## SmNiO3 (Pnma)
r2SCAN+U results
remark: 4f moments left out
net moment: 0.20 μB/atom

## Ca2Sc2O5 (R-3m)
r2SCAN+rVV10 results
net moment: 0.00 μB/atom

## Cs2K2Ge3Ta2SiO15 (P1, no. 1)
r2SCAN meta-GGA results
net moment: 0.00 μB/atom

## PbLa2O4 (R-3m, no. 166)
r2SCAN+U results
net moment: 0.00 μB/atom

## BaAg2GeS4 (P3121, no. 152)
r2SCAN+rVV10 results
net moment: 0.00 μB/atom

## ThSn2O6 (C2/m)
r2SCAN meta-GGA results
net moment: 0.00 μB/atom

## BaRuO4 (I41/a, no. 88)
r2SCAN meta-GGA results
net moment: 0.00 μB/atom

## Ni7Pt2B8 (C2/m, no. 12)
r2SCAN meta-GGA results
net moment: 0.00 μB/atom

## Ag8In3 (C2/m, no. 12)
r2SCAN meta-GGA results
net moment: 0.00 μB/atom

## Cu2Ga2Si3P4S4 (P-4)
HSE06 hybrid DFT results
net moment: 0.00 μB/atom

## Cr2MnC2 (Cmcm)
r2SCAN meta-GGA results
net moment: 0.00 μB/atom

## CsAgUTeS2 (Cmcm, no. 63)
r2SCAN meta-GGA results
remark: the magnetic order is undecided
net moment: 0.33 μB/atom